- 1L-WS2 on polar 1L-Al2Se3 (α-In2Se3 type), 2×2 on √3×√3 cells, rotated by 30°, the polar layer strained to fit, the polar layer's dipole towards WS2, which lies on its fourfold side: rev-vdW-DF2 (remark: not checked against measurements) conduction band edge of WS2 relative to the vacuum below the polar layer -5.750 eV